## bare TiN(100) surface, ordered monolayer of the phosphonic acid C10H6F17O3P (R-PO(OH)2 → RPO3H* + ½ H2, R = 1H,1H,2H,2H-perfluorodecyl), 3.2 molecules/nm², 2 per cell
rev-vdW-DF2 results
remark: this kind of calculation missed its lab check; such tilts were far too large
mean tilt of the tails from the surface normal: 38.5 degrees

## hydroxylated α-Al2O3(0001), with 15.3 bridging OH per nm², ordered monolayer of the silanetriol C12H25F3O3Si (O-H* + R-Si(OH)3 → O-Si(OH)2R* + H2O, R = 12,12,12-trifluorododecyl), 3.41 molecules per nm², 2 per cell
rev-vdW-DF2 results
remark: this kind of calculation missed its lab check; such tilts were far too large; the silanes aren't cross-linked
mean tilt of the tails from the surface normal: 51 degrees

## bare monoclinic HfO2(-111), ordered monolayer of the alcohol C10H5F17O (R-OH → RO* + H*, R = 1H,1H,2H,2H-perfluorodecyl, H* on a surface anion), 3.44 molecules per nm², 3 per cell
rev-vdW-DF2 results
remark: this kind of calculation missed its lab check; such tilts were far too large; protons moved, so the layer isn't quite the equation's product
mean tilt of the tails from the surface normal: 33 degrees

## pristine Cu(100), ordered monolayer of the phosphonic acid C6H7O3P (R-PO(OH)2 → RPO3H* + ½ H2, R = phenyl), 3.94 molecules/nm², 2 per cell
rev-vdW-DF2 results
remark: this kind of calculation missed its lab check; such tilts were far too large
mean tilt of the tails from the surface normal: 16 degrees

## (100)-oriented silicon (2x1 reconstruction, each dimer atom passivated by one hydrogen atom), ordered monolayer of the alkyne C20H38 (Si-H* + R-C≡CH → Si-CH=CHR*, R = octadecyl), 3.38 molecules/nm², 2 per cell
rev-vdW-DF2 results
remark: this kind of calculation missed its lab check; such tilts were far too large
mean tilt of the tails from the surface normal: 56 degrees